First-principles data

## N on O's site near the interface of Al2O3 on GaN(0001), 1.8 Å into the amorphous Al2O3 from interface 2, the N face, (000-1), of GaN against Al2O3, at a site bonded to 3 Al
HISS results
remark: one site in one model; a metastable level in HSE06; includes a wider rearrangement of the stack; the same calculation in HSE06 missed its lab check
energy of the +2/+1 transition level relative to the valence-band edge of GaN: 0.97 eV

## interface-adjacent H interstitial at the coherent Al$_{0.5}$Ga$_{0.5}$N/GaN(0001) heterointerface, depth 6.3 Å in Al$_{0.5}$Ga$_{0.5}$N from interface 1, GaN Ga-face (0001) contacting Al$_{0.5}$Ga$_{0.5}$N, coordination 1 Ga + 1 N (q = +1) and 2 Al + 1 Ga (q = -1)
HSE results
remark: one site in one model; its depth differs with its charge; this method missed its lab check
energy of the +1/-1 transition level relative to the valence-band edge of GaN: 2.80 eV
E$_{CBM}$(GaN) − ε(+1/-1): 0.41 eV
energy of the +1/-1 transition level relative to the valence-band edge of Al$_{0.5}$Ga$_{0.5}$N: 3.03 eV
E$_{CBM}$(Al$_{0.5}$Ga$_{0.5}$N) − ε(+1/-1): 1.12 eV